PBEsol run on BaCaMnCoO5 (I4/mmm), uniaxial strain ε = +1% along [001] finished: total magnetic moment per atom = 0.5 μB per atom
HSE06 run on ZnGaSnSb3 (Imm2) finished: average volume per atom = 31 Å³/atom
MACE-MPA-0 (machine-learned potential) run on Sc4Mn2Fe2Si3Ge (Pm), -3% equibiaxial strain in (010) (remark: doubtful: it relaxed to a cell whose proportions differ from the given one's by over 8%) finished: ΔE vs. the undeformed cell = 10.81 meV/atom, mean in-plane stress (negative in compression) = -4.109 GPa
r2SCAN run on Ba7Bi3N2 (I4/mmm) finished: D_calc = 6.161 g/cm3, mean nearest-neighbour distance = 3.020 angstrom, lattice parameter along the a axis = 5.422 angstrom, c-axis length = 29.64 angstrom, ⟨dNN⟩ (N site, 5-fold coordination) = 2.735 angstrom
HSE06 run on Pt5Cu7 (Cmmm), fixed Ni5Cu7 cell finished: theoretical bandgap = 0.0 eV
rSCAN run on KAsS3 (Immm) (remark: doubtful: it includes the strain energy of another functional's geometry) finished: formation energy from the elements = -0.6 eV atom⁻¹
r²SCAN+rVV10 run on VMoSi3C5 (P3m1) finished: theoretical bandgap = 0.0 eV
SevenNet-l3i5 (machine-learned potential) run on LaTiPt2Ge2 (P-3m1) finished: formation energy from the elements = -1.0 eV atom⁻¹
LDA run on Zn2PtSn (Cmc21) finished: electronic density of states near the Fermi level (within about 0.2 eV) = 0.331 states/eV per atom
r2SCAN run on SnGa4S7 (Pc), -2% equibiaxial strain in (001) (remark: doubtful) finished: average electron effective mass = 0.57 m₀
PBEsol+U run on Hf2N2O (I4/mmm) finished: average volume per atom = 17 Å³/atom
PBEsol run on KInI3 (R3) finished: average electron effective mass = 0.31 m₀
r2SCAN run on LiFeHfSnO6 (R3) (remark: not the ground state) finished: largest local magnetic moment (spin contribution) = 4.067 μ_B
WC run on Pt2Si3 (P63/mmc), uniaxial strain ε = +1% along [11-20] finished: electronic density of states near the Fermi level (within about 0.2 eV) = 0.293 states/eV per atom
evGW0@r²SCAN run on Bi6O8S (R-3) finished: theoretical Eg^dir = 3.203 eV, median optical transition energy E_med = 6.096 eV
SevenNet-l3i5 (machine-learned potential) run on WPt4 (I4/m) (remark: without LO-TO splitting) finished: highest optical phonon frequency at Γ = 170 cm-1
PBEsol run on In2Al5P3As4 (R3m), 3 GPa finished: average electron effective mass = 0.32 m₀
LDA run on H2Ca2O3 (P-3m1), uniaxial strain ε = -1.6% along [11-20] finished: average electron effective mass = 0.50 m₀
SevenNet-0 (machine-learned potential) run on TlCrF6 (R-3), +1.5% biaxial strain in the (0001) plane, other dimensions held finished: ΔE vs. the undeformed cell = 0.555 meV/atom, mean in-plane stress (negative in compression) = 0.371 GPa
r²SCAN+SOC run on CoV (Pm-3m) (remark: doubtful: the average over energy may be far from the value at the Fermi level itself, and can even change the other way) finished: electronic density of states near the Fermi level (within about 0.2 eV) = 0.522 states/eV per atom
PBEsol run on Y7Ni2TeSe (Imm2), uniaxial strain ε = +0.5% along [001] finished: theoretical bandgap = 0.0 eV
r2SCAN run on Ca3Cu2O4Cl2 (I4/mmm), +2% equibiaxial strain in (100) finished: electronic density of states near the Fermi level (within about 0.4 eV) = 0.144 states/eV per atom, ΔE vs. the undeformed cell = 3.856 meV/atom, mean in-plane stress (negative in compression) = 2.320 GPa
PBEsol run on TiHf2NbO8 (C222) (remark: doubtful) finished: formation energy from the elements = -3.2 eV atom⁻¹
optPBE-vdW run on Zr4GaSi (I422), 6 GPa finished: average volume per atom = 19 Å³/atom